Computed values

| Compound | Space group | Theory | Relative energy of the rock-salt form [meV per atom] |
|---|---|---|---|
| zinc-blende GaSb | F-43m | r2SCAN+rVV10 | 252 |